Simulation summary

Calculations on the (Ti_Hf–Li_i) defect complex in monoclinic HfO2 (P2_1/c) with r²SCAN yield an E_b for Ti_Hf^0 + Li_i^+ ⇌ (Ti_Hf–Li_i)^+ (positive means attraction) of 0.37 eV, an E_b for Ti_Hf^- + Li_i^+ ⇌ (Ti_Hf–Li_i)^0 (positive means attraction) of 0.76 eV and an E_b for Ti_Hf^2- + Li_i^+ ⇌ (Ti_Hf–Li_i)^- (positive means attraction) of 1.15 eV.